| compound | case | theory | remark | result |
|---|---|---|---|---|
| a-Si3N4 with an areal density of 4.3 per nm² for NH2 and 4.3 per nm² for NH | reaction [C4H10O3Si]H* + HfCp(NMe2)3 → [C4H10O3Si]Hf(C5H5)(NMe2)2* + HNMe2 (HfCp(NMe2)3 = (cyclopentadienyl)tris(dimethylamido)hafnium) at a full inhibitor layer of butyltrihydroxysilane (bound by Si(nBu)(OH)3 + NH2* → SiC4H11O3* + NH3; 3.4 per nm²), 1.16 nm² supercell, gas pressure 10 Pa | transition-state theory on HSE06-D3(BJ)//r2SCAN+rVV10 | not checked against measurements; an unconfirmed saddle; its edge-sharing tetrahedra may be unusually reactive; one patch of a glass that a learned potential made; the slab has a lower form; with estimated vibrations | activation energy of the reaction from the adsorbed state, from the local Arrhenius slope at 250 °C 0.81 eV; log10 of the rate constant from the adsorbed state in s⁻¹ at 250 °C 1.2; log10 of the reverse rate constant in s⁻¹ at 250 °C 9.8; log10 of the probability of reaction per gas-surface collision at 250 °C -12.3 |
| amorphous SiO2 with 4.1 OH per nm² | reaction O-H* + MoO2Cl2 → O-MoO2Cl* + HCl at a full inhibitor layer of tris(dimethylamino)(methyl)silane (bound by SiMe(NMe2)3 + H* → SiC5H15N2* + C2H7N; 1.4 per nm²), 1.45 nm² cell, gas at 10 Pa | transition-state theory on optB88-vdW//r2SCAN+rVV10 | not checked against measurements; one patch of a glass that a learned potential made; the slab has a lower form; with estimated vibrations | activation energy of the reaction from the adsorbed state, from the local Arrhenius slope at 400 °C 0.70 eV; log10 of the rate constant from the adsorbed state in s⁻¹ at 400 °C 8.0; log10 of the reverse rate constant in s⁻¹ at 400 °C 12.2; log10 of the probability of reaction per gas-surface collision at 400 °C -5.0 |
| pristine W(110) | reaction Ru(tmm)(CO)3 → C7H5O3Ru* + H* (by C-H scission; Ru(tmm)(CO)3 = tricarbonyl(trimethylenemethane)ruthenium) at a full inhibitor layer of pyridine (bound by pyridine → C5H4N* + ½ H2; 4.7 per nm²), 1.48 nm² supercell, gas pressure 10 Pa | transition-state theory on rev-vdW-DF2//r2SCAN+rVV10 | not checked against measurements; from a constrained structure, not a true saddle; the inhibitors move aside, over an unknown barrier; the top may be a constrained point on the way into the layer; with estimated vibrations | activation energy of the reaction from the adsorbed state, from the local Arrhenius slope at 250 °C 2.55 eV; log10 of the rate constant from the adsorbed state in s⁻¹ at 250 °C -14.1; log10 of the reverse rate constant in s⁻¹ at 250 °C 3.2; log10 of the probability of reaction per gas-surface collision at 250 °C -28.9 |
| amorphous Al2O3 with 7.2 OH/nm² | reaction W(CO)6 → W(CO)5* + CO, 1.11 nm² supercell, gas pressure 10 Pa | transition-state theory on rev-vdW-DF2//r2SCAN+rVV10 | this method missed its lab check on sticking probabilities; includes a surface proton's move; one patch of a glass that a learned potential made; other bonds change too; the slab has a lower form | activation energy of the reaction from the adsorbed state, from the local Arrhenius slope at 250 °C 1.28 eV; log10 of the rate constant from the adsorbed state in s⁻¹ at 250 °C 0.5 |
| amorphous HfO2 with 6.7 OH per nm² | reaction OH* + ethanedithiol → C2H5S2* + H2O (ethanedithiol = 1,2-ethanedithiol), 1.19 nm² cell, gas at 10 Pa | transition-state theory on rev-vdW-DF2//r2SCAN+rVV10 | this method missed its lab check on sticking probabilities; a lower path may exist; one patch of a glass that a learned potential made | activation energy of the reaction from the adsorbed state, from the local Arrhenius slope at 250 °C 0.46 eV; log10 of the rate constant from the adsorbed state in s⁻¹ at 250 °C 8.1; log10 of the probability of reaction per gas-surface collision at 250 °C -1.2 |
| pristine Ru(0001) | reaction HfCp2Cl2 → C10H9Cl2Hf* + H* (by C-H scission; HfCp2Cl2 = dichlorobis(cyclopentadienyl)hafnium) at a full inhibitor layer of (dimethylamino)trimethylsilane (bound by SiMe3(NMe2) → SiC5H14N* + ½ H2; 1.9 per nm²), 1.57 nm² supercell, gas pressure 10 Pa | transition-state theory on optB88-vdW//r2SCAN+rVV10 | not checked against measurements; an unconfirmed saddle; the inhibitors move aside, over an unknown barrier; with estimated vibrations | activation energy of the reaction from the adsorbed state, from the local Arrhenius slope at 250 °C 0.26 eV; log10 of the rate constant from the adsorbed state in s⁻¹ at 250 °C 9.7; log10 of the reverse rate constant in s⁻¹ at 250 °C 7.2; log10 of the probability of reaction per gas-surface collision at 250 °C -2.3 |
| bare Cu(111) | reaction Hf(NEtMe)4 → Hf(NEtMe)3* + NEtMe* (Hf(NEtMe)4 = tetrakis(ethylmethylamido)hafnium) at a full inhibitor layer of acetylacetone (enol) (bound by Hacac → C5H7O2* + ½ H2; 2.7 per nm²), 1.48 nm² cell, gas at 10 Pa | transition-state theory on r2SCAN+rVV10 | not checked against measurements; from a constrained structure, not a true saddle; the inhibitors move aside, over an unknown barrier; the top may be a constrained point on the way into the layer; with estimated vibrations | activation energy of the reaction from the adsorbed state, from the local Arrhenius slope at 250 °C 1.08 eV; base-10 logarithm of the Arrhenius A factor for reaction from the adsorbed precursor state in s⁻¹ at 250 °C 13.1; log10 of the rate constant from the adsorbed state in s⁻¹ at 250 °C 2.7; log10 of the probability of reaction per gas-surface collision at 250 °C -6.7 |